Cu2Pt (11-20) (P-3m1), slab thickness = 6.7 Å by HSE06 (remark: doubtful: it includes the strain energy of another functional's geometry) → surface energy per unit area 1.79 J m⁻²